Calculated properties

compound & space group & theory & volume scaling exponent of the magnetic moment & hydrostatic bulk modulus [GPa] \\
\hline
La2AgIn & Fm-3m & DFT (r2SCAN) & -4.57 & 50.3 \\
La4FeZn & C2/c & DFT (r2SCAN) & 1.54 & 29.5 \\